Computed values

Calculations on S-site Br (Br(S)) in 15R-ZnS with a hydrogen-like model (on r2SCAN's band mass) (remark: a hydrogen-like estimate) yield a Br donor level below the conduction band minimum (HSE06) of 0.04 eV and a depth of the deepest CTL from the closest band edge (HSE06 hybrid functional) of 0.04 eV.
With r²SCAN, we obtain for B2 Fe2 Si1 (P4/mbm) a net magnetic moment μ of 0.64 μ_B/atom.
With r²SCAN, we obtain for a (110)-oriented Ag3 As2 O7 surface (C2/c) a surface formation energy of 0.42 J/m2.
With r2SCAN+U, we obtain for Al5 As9 B3 Fe1 O36 (C2) (remark: the magnetic order is undecided) a largest atom-resolved magnetic moment of 3.86 μ_B, a μ0M of 0.09 T and an energy gain of the FM state over the most stable alternative spin configuration of 0.0 meV per magnetic atom.
Calculations on the (151) surface of Na2Pt8P (Amm2) with r²SCAN yield a surface formation energy of 1.32 J/m2.
Calculations on In2 N12 Sn5 Zn5 (Pc) with HSE06 yield a theoretical band gap of 1.23 eV.
With PBEsol, we obtain for Ba5 O12 Zr4 (I4/mmm) a theoretical band gap of 0.00 eV.
With r²SCAN, we obtain for Hf12Al4C9 (P-3m1) a net magnetic moment μ of 0.00 μ_B/atom.
Calculations on Sr3CoN3 (P63/m) with r²SCAN yield a G of 37 GPa and an E-modulus of 92 GPa.
With r²SCAN, we obtain for Hf1 N19 Y16 (P4mm) a net magnetic moment μ of 0.00 μ_B/atom.
Calculations on Be1 O3 Sn1 (R3̄c) with r²SCAN yield a formation enthalpy of -2.22 eV/atom.
Calculations on CaPd7 (P63/mmc) with r²SCAN yield a G of 43 GPa and an E-modulus of 118 GPa.
Calculations on O7 Sn2 Ta2 (C2/c) with r²SCAN yield a G of 31 GPa and an E-modulus of 74 GPa.
With r²SCAN, we obtain for a (101̄)-oriented O40 Sc3 Ta3 Ti10 Zn8 surface (Pm) a surface formation energy of 0.97 J/m2.
Calculations on Ba1 S2 Yb1 (R3̄m) with r2SCAN+rVV10 (remark: the magnetic order is undecided) yield a largest atom-resolved magnetic moment of 0.12 μ_B, a μ0M of 0.01 T and an energy gain of the FM state over the most stable alternative spin configuration of 3 meV per magnetic atom.
Calculations on B8 O24 V7 (R3̄) with r2SCAN+U yield a G of 93 GPa and an E-modulus of 232 GPa.